Simulation summary

HfLu on amorphous ZrO2 was studied in r2SCAN (remark: a learned potential made the glass), where its vacuum WF of the gate electrode with the dielectric removed equals 3.23 eV and its work of separation W_sep without relaxation equals 4.32 J m⁻².
the amorphous ZrO₂–Ni₃Au interface was studied in r2SCAN (remark: a learned potential made the glass), where its vacuum WF of the gate electrode with the dielectric removed equals 4.52 eV and its work of separation W_sep without relaxation equals 1.26 J m⁻².
the amorphous HfO₂–Ti₃Ru interface was studied in r2SCAN (remark: a learned potential made the glass), where its vacuum WF of the gate electrode with the dielectric removed equals 3.52 eV and its work of separation W_sep without relaxation equals 3.78 J m⁻².
Within r2SCAN, the amorphous Al₂O₃–HfIn interface (remark: a learned potential made the glass) is found to have a vacuum WF of the gate electrode with the dielectric removed of 3.95 eV and a work of separation W_sep without relaxation of 1.07 J m⁻².
HfRh on amorphous HfO2 was studied in r2SCAN (remark: a learned potential made the glass), where its vacuum WF of the gate electrode with the dielectric removed equals 3.62 eV and its work of separation W_sep without relaxation equals 3.22 J m⁻².
the amorphous Al₂O₃–Ta interface was studied in r2SCAN (remark: a learned potential made the glass), where its vacuum WF of the gate electrode with the dielectric removed equals 3.93 eV and its work of separation W_sep without relaxation equals 3.14 J m⁻².
Within r2SCAN, Nb3Ba on amorphous ZrO2 (remark: a learned potential made the glass) is found to have a vacuum WF of the gate electrode with the dielectric removed of 2.49 eV and a work of separation W_sep without relaxation of 2.56 J m⁻².
the amorphous HfO₂–NbV interface was studied in r2SCAN (remark: a learned potential made the glass), where its vacuum WF of the gate electrode with the dielectric removed equals 3.85 eV and its work of separation W_sep without relaxation equals 3.30 J m⁻².
the amorphous HfSiO₄–Ta₃Si interface was studied in r2SCAN (remark: a learned potential made the glass), where its vacuum WF of the gate electrode with the dielectric removed equals 4.13 eV and its work of separation W_sep without relaxation equals 1.60 J m⁻².
Within r2SCAN, the amorphous HfO₂–MnTa interface (remark: a learned potential made the glass) is found to have a vacuum WF of the gate electrode with the dielectric removed of 3.96 eV and a work of separation W_sep without relaxation of 3.02 J m⁻².
the amorphous ZrO₂–NbNi interface was studied in r2SCAN (remark: a learned potential made the glass), where its vacuum WF of the gate electrode with the dielectric removed equals 3.97 eV and its work of separation W_sep without relaxation equals 3.01 J m⁻².
Within r2SCAN, the amorphous HfSiO₄–Ti₃Ta interface (remark: a learned potential made the glass) is found to have a vacuum WF of the gate electrode with the dielectric removed of 3.55 eV and a work of separation W_sep without relaxation of 3.18 J m⁻².
Within r2SCAN, the amorphous ZrO₂–Mo₃Sn interface (remark: a learned potential made the glass) is found to have a vacuum WF of the gate electrode with the dielectric removed of 4.26 eV and a work of separation W_sep without relaxation of 1.07 J m⁻².
Within r2SCAN, the amorphous HfO₂–Pb₃Ni interface (remark: a learned potential made the glass) is found to have a vacuum WF of the gate electrode with the dielectric removed of 3.95 eV and a work of separation W_sep without relaxation of 0.267 J m⁻².
Within r2SCAN, RuSn on amorphous Al2O3 (remark: a learned potential made the glass) is found to have a vacuum WF of the gate electrode with the dielectric removed of 4.41 eV and a work of separation W_sep without relaxation of 0.255 J m⁻².
the amorphous Al₂O₃–Be₃Ti interface was studied in r2SCAN (remark: a learned potential made the glass), where its vacuum WF of the gate electrode with the dielectric removed equals 3.75 eV and its work of separation W_sep without relaxation equals 3.01 J m⁻².